Calculated properties

| Formula | Space group | Case | Functional | Remark | Result |
|---|---|---|---|---|---|
| β-Si$_3$N$_4$(0001) surface terminated with 6.0 NH$_2$ and 6.0 NH per nm² | - | band of the symmetric N-H stretch of NH2 bonded to Mo (one mode per cell) at the reacting site after the step N-MoF5* + NH3 → N-MoF4(NH2)* + HF (earlier: MoF6 binds at N-H and loses F as HF; one surface proton had also moved), cell area 1.5 nm² | r²SCAN+rVV10 | such values missed their lab check in r2SCAN+rVV10; the product may have lower forms | harmonic wavenumber 3495 cm-1; anharmonic wavenumber (Morse estimate) 3338 cm-1; harmonic wavenumber with D in place of H 2524 cm-1 |
| pristine AlN(10$\bar{1}$0) | - | N atom (in C4H12NSi; bonded to 2 C and Si, and to Al of the surface) of reacted SiMe3(NMe2) (split into C4H12NSi (on Al and N) and CH3 (on Al)), adsorption density 1.08 nm⁻² | HSE06 ΔSCF on r²SCAN+rVV10 geometries | its lab check passed, but had no case like this; other products may be lower | core-level N 1s binding energy (from the vacuum level of the adsorbate-free surface, calibrated to one measured line) 404.81 eV; core-level N 1s binding-energy shift (relative to the substrate's own line) 3.69 eV |
| near-interface O vacancy in a-Al$_2$O$_3$/β-Ga$_2$O$_3$($\bar{2}$01) | - | 1.1 Å into the β-Ga2O3 from interface 1, total charge 0, reaction: the O vacancy + H2 → 2 H on its cations | HSE06 | one path at one site in one model; not checked against measurements | forward barrier 0.25 eV; reverse barrier 1.25 eV; reaction energy (final less initial state) -1.00 eV |
| cubic hafnium nitride | Fm$\bar{3}$m, cubic | bound H–vacancy pair, with the vacancy on the Hf site,, H in 1-fold N coordination | r²SCAN+rVV10 on rescaled r²SCAN geometries | not checked against measurements | binding energy of interstitial H to the vacancy (positive if they attract, without zero-point energy) 0.26 eV; binding energy of interstitial H to the vacancy (positive if they attract, with zero-point energy from r2SCAN) 0.26 eV |
| InGaZnO$_4$ in the amorphous state | - | reaction Ga-O + H2 → Ga-H + H-O of one molecule with one Ga-O bond, for the bond with the lowest-energy transition state found | PBE0-D3(BJ) on r²SCAN+rVV10 geometries | barely checked against measurements; a learned potential made the glass; probably about 0.2 eV too low, to judge by coupled cluster on molecules; the search is unsure in glasses with a metal; reducing the cations instead may be far more favourable; the attacked bond doesn't fully break; includes the molecule's move from another atom, where it may react more easily | activation barrier (from the molecule's lowest state beside the bond) 0.13 eV |
| amorphous In-Ga oxide (In:Ga = 1:1) | - | 11 non-hydroxyl O atoms (those within 4 Å of the defect) at interstitial H (charge -1; as a hydroxyl; nearest metals Ga at 2.5 Å, In at 2.6 Å, In at 2.8 Å, In at 2.9 Å and In at 3.0 Å) | r2SCAN | not checked against measurements; a learned potential made the glass; metals trap two of the electrons, and in HSE06 such forms are almost never as stable as charge +1; includes a lasting rearrangement of the glass; without the cell's charged background, about 0.2 eV higher per unit of positive charge | mean initial-state O 1s binding-energy shift (relative to the same atoms without the defect) -0.24 eV |
| the gas-phase reaction B(OMe)3 → BH(OMe)2 + HCHO | - | - | r²SCAN-D4//PBE0-D3(BJ) | not checked against measurements | reaction enthalpy at 298 K 215.6 kJ/mol |
| In$_2$O$_3$ in the amorphous state | - | O atom (bonded to 3 In; 3.55 Å from the defect) at interstitial H (charge +1; as a hydroxyl; nearest metals In at 2.6 Å, In at 2.7 Å, In at 2.8 Å, In at 2.9 Å and In at 3.1 Å) | HSE06 on r²SCAN geometries | such values missed their lab check; a learned potential made the glass | quadrupole coupling C_Q of ¹⁷O 5.72 MHz |
| CCHCHCC(C)O adsorbed on the Ir(211) surface | - | - | optB88-vdW//rev-vdW-DF2 | the same calculation in rev-vdW-DF2 missed its lab check | formation energy (against CH4(g), H2O(g) and H2(g)) 6.74 eV |
| amorphous Al$_2$O$_3$ with 7.2 F atoms/nm² | - | surface Al atom (bonded to F and 4 O, and to F of the adsorbate; 1.8 Å below the adsorbate-free surface's top heavy atom) beside intact adsorbed MoF6, adsorption density 0.90 nm⁻² | r²SCAN ΔSCF on r²SCAN+rVV10 geometries | its lab check passed, but had no case like this; one small patch, and a learned potential made the glass; the surface is metastable, as it has a lower form; its calibration, in a metal, may not carry over; at best metastable, as a reacted form is lower | core-level Al 2p3/2 binding energy (from the vacuum level of the adsorbate-free surface, calibrated to one measured line) 82.03 eV |
| boron-doped wurtzite AlN (8.33% of cation sites) | - | (0001)-oriented film at -2% biaxial strain, single Al$_{44}$B$_4$N$_{48}$ special quasirandom structure, monodomain | LDA | not checked against measurements | piezoelectric constant e33 1.15 C/m²; piezoelectric constant e31 -0.75 C/m²; piezoelectric constant e15 -0.47 C/m²; piezoelectric constant e31,f of a clamped film -1.06 C/m² |
| cubic nickel | Fm$\bar{3}$m, cubic | fully relaxed (001)[100] shear deformation | PBEsol | not checked against measurements | engineering shear strain at the peak stress 12.2 % |
| dissociation of SiFI2* into SiI2* and F* on Si-terminated hexagonal MoSi2(10-11) | - | - | r²SCAN+rVV10//rev-vdW-DF2 | not checked against measurements; an adsorbate has partly split; the surface itself rearranges | reaction energy (each species adsorbed separately) -0.31 eV |
| amorphous oxide with a metal composition of In:Ga:Zn = 2:2:1 | - | O atom (bonded to 2 In and 1 Ga; 3.38 Å from the defect) at interstitial H (charge -1; as a hydroxyl; nearest metals In at 2.6 Å, Ga at 2.7 Å, In at 2.8 Å, In at 2.9 Å and In at 2.9 Å) | r2SCAN | such values missed their lab check; a learned potential made the glass; the structure isn't a minimum in HSE06; metals trap two of the electrons, and in HSE06 such forms are almost never as stable as charge +1; includes a lasting rearrangement of the glass | quadrupole coupling C_Q of ¹⁷O 4.44 MHz; field-gradient asymmetry η 0.36 |
| gas-phase protolysis Al(N(CH3)2)3 + HCl → Al(N(CH3)2)2Cl + HN(CH3)2 | - | - | PW6B95-D3(BJ)//ωB97X-D3(BJ) | - | reaction enthalpy at 298 K -82.1 kJ/mol |
| WO$_2$I$_2$ adsorbed on Si-terminated t-WSi$_2$(112) | - | - | rev-vdW-DF2 | this method missed its lab check on binding energies; the surface itself rearranges; some starts fell apart, so it may be short-lived | harmonic free energy of adsorption at 10 Pa (200 °C) -1.67 eV; harmonic free energy of adsorption at 10 Pa (300 °C) -1.38 eV; harmonic free energy of adsorption at 10 Pa (400 °C) -1.09 eV |
| elementary step cyclo[C(CH$_2$)CHCHCHCH]* → cyclo[C(CH)CHCHCHCH]* + H* on the Rh(111) surface | - | - | RPBE//rev-vdW-DF2 | not checked against measurements | reaction energy (each species adsorbed separately) 0.59 eV |
| pristine TiN(100) | - | reaction [C2H3O2]* + TiCl4 → Cl* + [C2H3O2]TiCl3* at a full inhibitor layer of acetic acid (bound by AcOH → C2H3O2* + ½ H2; 5.6 per nm²), 10 Pa gas pressure, 1.78 nm² cell | transition-state theory on optB88-vdW//r²SCAN+rVV10 | not checked against measurements; an unconfirmed saddle; the adsorbed precursor is ionized, so this holds only at about one per cell; the product can fall back, so it assumes a further step that takes 1 s; with estimated vibrations | log10 of the net rate per site in s⁻¹, ignoring competing reactions (150 °C) -10.6; log10 of the net rate per site in s⁻¹, ignoring competing reactions (250 °C) -11.3; log10 of the net rate per site in s⁻¹, ignoring competing reactions (350 °C) -11.7 |
| Cl adatom on H-terminated Si(110), each top Si atom bearing one H | - | 0.80/nm² coverage | r²SCAN+rVV10 | not checked against measurements; a bond of the surface opens | adsorption energy (negative if bound) -1.75 eV; adsorption energy (against half a free Cl2 molecule) -0.44 eV |
| dissociation step *Al(CH$_3$)Cl → *AlCl + *CH$_3$ on the (110) facet of Mo | - | - | optB88-vdW//rev-vdW-DF2 | this method puts whole depositions too far uphill; a pose with a barely broken bond is lower | reaction energy (each species adsorbed separately) -0.63 eV |
| P21/c monoclinic phase of Hf$_{0.5}$Zr$_{0.5}$O$_2$ with La dopants at 6.25% of cation sites and charge-neutralizing O vacancies at 1.56% of sites | - | coherent with the (001) plane of the polar phase at +3% biaxial strain, in its own most stable orientation, one SQS supercell (Hf$_{15}$Zr$_{15}$La$_2$O$_{63}$) | r²SCAN+rVV10 | - | effective coordination number of La 6.1; mean bond length of La 2.362 Å; effective coordination number of Hf 6.5; mean bond length of Hf 2.131 Å; effective coordination number of Zr 6.5; mean bond length of Zr 2.143 Å |
| fcc Al(111) slab with a clean, flat surface | - | slab cell with in-plane area A = 111 Å^2 | r2SCAN | not checked against measurements | fraction of reflected electrons that keep their in-plane wavevector 1; fraction of electrons reflected into another band 0.03 |
| indium zinc oxide (amorphous, 1 In per 3 Zn) | - | O atom (bonded to 1 In and 3 Zn at 1.99 to 2.38 Å), pristine structure from quench run 2 | r²SCAN with semicore states | such values missed their lab check; a learned potential made the glass | quadrupole coupling C_Q of ¹⁷O 1.62 MHz |
| C49-titanium disilicide | - | r2SCAN-relaxed structure, a < c < b | PBEsol + Boltzmann transport with a constant relaxation time | the same calculation in r2SCAN missed its lab check on Hall coefficients for a constant mean free path; a component's sign depends on the scattering that is assumed; so anisotropic that a polycrystal's value can lie far from the mean | ordinary weak-field Hall coefficient at 295 K (negative if electron-like) (field along a) -13.1 ×10⁻¹⁰ m³/C; ordinary weak-field Hall coefficient at 295 K (negative if electron-like) (field along b) -1.31 ×10⁻¹⁰ m³/C; ordinary weak-field Hall coefficient at 295 K (negative if electron-like) (field along c) -4.19 ×10⁻¹⁰ m³/C; ordinary weak-field Hall coefficient at 295 K (negative if electron-like) (averaged over directions) -6.19 ×10⁻¹⁰ m³/C |
| wurtzite GaN | P63mc | Si on Ga's site next to a vacancy of Ga, charge 0, spin 1, about C1 symmetry | HSE06 | the ground state is unsure | net spin on all the Ga atoms -0.03 electrons; net spin on all the N atoms 2.02 electrons; net spin on all the Si atoms 0.00 electrons |
| pristine NiAl(110) | - | - | r²SCAN ΔSCF on r²SCAN+rVV10 geometries | its lab check passed, but had no case like this; its calibration, in a metal, may not carry over | core-level Al 2p3/2 binding energy (interior line, in the bulk, from the Fermi level, calibrated to one measured line) 72.42 eV |
| gadolinium-doped wurtzite GaN (8.33% of cation sites) | - | (0001)-oriented film at +3% epitaxial strain, biaxial, one Ga$_{44}$Gd$_4$N$_{48}$ special quasirandom structure, uniform switching through the hexagonal layered (h-BN-type) phase | PBEsol | the same calculation in r2SCAN+rVV10 missed its lab check; real films switch at far lower fields | intrinsic coercive field from the path's steepest slope (forward) 29.4 MV/cm; intrinsic coercive field from the path's steepest slope (backward) 29.4 MV/cm |
| cubic ruthenium aluminide | Pm$\bar{3}$m, cubic | freestanding 1.9 nm (110) film, thickness of 9 atomic planes | r2SCAN | not checked against measurements; magnetic here, unlike the bulk, perhaps spuriously | excess energy over the bulk crystal (0 K) 0.214 eV/atom; excess energy per nominal surface area (0 K) 2.45 J/m² |
| SiH2(NEt2)2 adsorbed on fluorinated monoclinic HfO2(-111), with 18.3 F per nm² | - | molecular adsorption, coverage 0.57 nm⁻² | RPBE-D3//r²SCAN+rVV10 | not checked against measurements; the surface is metastable, as it has a lower form; a bond of the surface opens | adsorption energy (negative if bound) -1.62 eV |
| germanium-doped Hf$_{0.5}$Zr$_{0.5}$O$_2$ in the polar Pca2_1 phase, Ge on 6.25% of cation sites | - | -1% biaxially strained (111) film, disorder represented by a single Hf$_{15}$Zr$_{15}$Ge$_2$O$_{64}$ SQS, concerted polarization flip via Pbcm as the oxygens pass between cations from one side of their plane to the other | r²SCAN+rVV10 | this method missed its lab check; real films switch at far lower fields | intrinsic coercive field from the path's steepest slope (forward) 17.5 MV/cm; intrinsic coercive field from the path's steepest slope (backward) 17.9 MV/cm |
| ZnO(10$\bar{1}$0) (wurtzite, P6_3mc, bare surface) | - | reaction ZnCl2(CO)* + 2 H* (on O) → Zn vacancy holding 2 H + ZnCl2(CO)(g) at a top Zn atom (originally bonded to 3 O), 1.34 nm² surface cell | rev-vdW-DF2//r²SCAN+rVV10 | not checked against measurements; a state may be metastable | desorption energy of the etch product 2.66 eV |
| gas-phase DEA reaction LaF$_3$ + e⁻ → LaF$_2$ + F⁻ | - | - | ωB97M-V//ωB97X-D3(BJ) | not checked against measurements | thermochemical threshold energy at 0 K 3.40 eV |